Calculated properties

DFT (PBEsol) run on AlGaIn2P3Sb (space group Cm), (001)-plane biaxial strain: -1% (remark: without LO-TO splitting) finished: top zone-centre optical mode = 389 cm-1
DFT (r2SCAN) run on Si3Sn (space group P-3m1) finished: a-axis lattice constant = 4.026 Å, cell length c = 13.38 Å, density ρ = 3.591 g cm⁻³, mean nearest-neighbour distance = 2.420 Å, minimum distance from Sn to its nearest neighbors = 2.527 Å, d_max from Sn to its first coordination shell = 2.609 Å
DFT-LDA run on AlO3Sc (space group R3c) finished: me* = 2.64 m_e
DFT (PBEsol) run on BiSe2Ti (space group P-6m2) finished: atomic volume = 23.5 Å³/atom
DFT (r2SCAN) run on MoNb (space group Fd-3m) finished: atomic volume = 16.6 Å³/atom
BLYP+U run on ErIr4Mn (space group F-43m) (remark: not the ground state) finished: net magnetization = 1.26 μB/atom
DFT-LDA run on Ir7Rh (space group Fm-3m) finished: N(E) within ~0.2 eV of EF = 0.977 states/eV per atom
DFT (r2SCAN) run on Ca4PCl5 (space group C2/m), on the lattice of Ca4PBr5 finished: computed minimum direct energy gap = 2.515 eV
DFT-LDA run on CoNiS2 (space group P-4m2) finished: N(E) within ~0.4 eV of EF = 1.052 states/eV per atom, maximum atom-resolved spin moment = 0.000 μB
HSE12s run on CGa2Ti6 (space group P4/mmm) finished: atomic volume = 15.0 Å³/atom
DFT-LDA run on InRh2Zn (space group P4/mmm) finished: N(E) within ~0.2 eV of EF = 0.332 states/eV per atom, Fermi velocity averaged over the Fermi surface = 5.920 10⁵ m/s
OFR2 run on Sc3P2Se (space group Immm) finished: atomic volume = 18.9 Å³/atom
r2SCAN+D3(BJ) run on Hf2PtSSe3Te2 (space group Cm), (001)-plane biaxial strain: +2% finished: computed minimum direct energy gap = 0.820 eV
DFT (r2SCAN) run on HfIrPtAu (space group Pmmm) finished: minimum optical phonon frequency ω_min at the Γ point (imaginary modes negative) = 101.8 cm-1
DFT (r2SCAN) run on MoTa5 (space group C2/m), in the V5Mo lattice (remark: without LO-TO splitting) finished: top zone-centre optical mode = 308 cm-1
PET-OMat-S (machine-learned potential) run on AuCuZr2 (space group P4/mmm) (remark: doubtful: it relaxed to a cell whose proportions differ from the given one's by over 8%) finished: ΔHf = -0.31 eV/atom
PET-OMAD-S (machine-learned potential) run on InOSr3 (space group Pm-3m) finished: Hill-averaged shear modulus GH = 27.73 GPa, Young's modulus (Voigt–Reuss–Hill average) = 68.44 GPa, elastic tensor component C11 = 69.91 GPa, elastic tensor component C12 = 29.35 GPa, elastic tensor component C44 = 34.20 GPa, Poisson's ratio νH in the Hill approximation = 0.234
MACE-MPA-0 (machine-learned potential) run on AgO2Sb (space group C2/c) (remark: doubtful: it relaxed to a cell whose proportions differ from the given one's by over 8%) finished: Hill-averaged shear modulus GH = 13.04 GPa, Young's modulus (Voigt–Reuss–Hill average) = 33.76 GPa, Poisson's ratio νH in the Hill approximation = 0.295, isotropic aggregate VP = 2.797 km/s, polycrystalline transverse sound velocity = 1.509 km/s, θD^el = 188.1 K
HISS run on Ba2O6SnTi (space group Fm-3m) finished: atomic volume = 13.1 Å³/atom
MS1 run on CaMg5P4 (space group P-3m1) finished: atomic volume = 20.6 Å³/atom
PET-MAD-S 1.6 (machine-learned potential) run on C2GeSi4Sn5 (space group Cm), (001)-plane biaxial strain: -1% finished: atomic volume = 21.5 Å³/atom
r2SCAN+D3(BJ) run on Al2N4SnZn (space group I-4) (remark: without LO-TO splitting) finished: top zone-centre optical mode = 725 cm-1
r2SCAN+SOC run on AsIn2N (space group P4/mmm), P = 4 GPa finished: N(E) within ~0.2 eV of EF = 0.389 states/eV per atom, Fermi velocity averaged over the Fermi surface = 5.193 10⁵ m/s
hybrid DFT (HSE06) run on SSc2Te (space group P6_3/mmc) finished: atomic volume = 20.7 Å³/atom